| crystal | space group | system | method | remark | result |
|---|---|---|---|---|---|
| Sc$_5$Si$_2$As | Fmmm | neutral arsenic-site vacancy (VAs), 32 atoms/cell | r2SCAN meta-GGA | - | average outward displacement of the defect's nearest neighbors 0.023 Å; maximum displacement of a host atom from its unrelaxed position 0.546 Å |
| Ag3NbS4 | P-43m | Zn substituting for Ag, 1 in 12 | DFT (PBEsol) | - | energy of substitution 0.14 eV |
| InPdZr$_6$ | Pm$\bar{3}$ | cadmium-for-indium substitution (CdIn), 1/4 substitution | HSE06 hybrid DFT | - | density of states N(E) averaged over approximately E$_F$ ± 0.4 eV 0.806 states/eV per atom |
| Ag$_4$CoSc$_5$(101) surface | P4/mmm | 9.6-Å-thick slab | PBEsol+DMFT | - | largest lasting magnetic moment of any d shell in the paramagnetic regime 0.263 Bohr magnetons; maximum equal-time d-shell moment 1.470 Bohr magnetons; quasiparticle mass enhancement 1.027 |
| Ga$_2$Pd$_7$Sc(100) surface | I4/mmm | 4.0-Å-thick slab | HISS | - | vacuum work function 4.46 eV |
| ZnMg$_2$O$_3$(010) surface | Ama2 | 11.9-Å-thick slab | DFT-LDA | - | calculated bandgap 2.12 eV |
| Sc$_2$Ba$_3$O$_7$ | I4/mmm | neutral barium self-interstitial (Ba$_\text{i}$), 24 atoms/cell | DFT-LDA | - | density of states N(E) averaged over approximately E$_F$ ± 0.4 eV 0.798 states/eV per atom |
| SnCu$_2$P$_2$(10$\bar{1}$1) surface | P$\bar{3}$m1 | 11.8-Å-thick slab | SOGGA | - | density of states N(E) averaged over approximately E$_F$ ± 0.2 eV 0.425 states/eV per atom |
| Al$_7$P$_5$As$_2$ | Cm | neutral phosphorus-on-aluminum antisite defect (PAl) (site 2 of 7), 42 atoms per supercell, pure elements as reference | TM | doubtful: it includes the strain energy of another functional's geometry | ΔE$_f$ 2.83 eV |
| Cd$_5$SSe$_2$Te$_2$(010) surface | Cm | 4.4-Å-thick slab | HISS | - | calculated minimum direct band gap 3.099 eV |
| VMnKF$_6$(11$\bar{2}$0) surface | P312 | 5.5-Å-thick slab | r2SCAN meta-GGA | - | total magnetic moment per atom 0.78 μB/atom |
| Ni$_2$ScB | P3$_2$12 | - | r2SCAN meta-GGA | - | cell parameter a 4.850 Å; cell length c 7.089 Å |
| CuMgAs(11$\bar{2}$0) surface | P3m1 | 6.2-Å-thick slab | HSE06 hybrid DFT | doubtful: it includes the strain energy of another functional's geometry | surface energy γ 0.69 J/m2 |
| B2 ZnSc(110) surface | Pm$\bar{3}$m | 7.0-Å-thick slab | DFT (PBEsol) | - | surface energy γ 1.46 J/m2 |
| SnGa$_2$Pt$_7$(100) surface | I4/mmm | 8.1-Å-thick slab | r2SCAN meta-GGA | - | average nearest-neighbor distance ⟨d$_{NN}$⟩ 2.552 Å; slab thickness between the outermost nuclei 6.434 Å; shortest interatomic distance d$_{min}$ 2.481 Å |
| CoPtZn2 | Fm-3m | (110) surface, 4.2 Å film | HSE06 hybrid DFT | - | vacuum work function 4.42 eV |